Computed values

substrate-free Hf₀.₅Zr₀.₅O₂ film with a thickness of 6 cation layers, cut parallel to the (010) plane of the polar Pca21 crystal, polarized along c, alternating planes of hafnium and zirconium, 1 oxygen per 27 Å² of each face exchanged for 2 fluorine apiece | r²SCAN+rVV10 (remark: not checked against measurements) | in-plane surface stress τ in the direction of the 5.06 Å cell vector (positive in tension) -1.26 N/m | surface stress τ transverse to the 5.06 Å unit-cell edge (τ > 0 tensile) 1.01 N/m | absolute value of the shear surface stress τxy with x parallel to the 5.06 Å lattice vector 0.71 N/m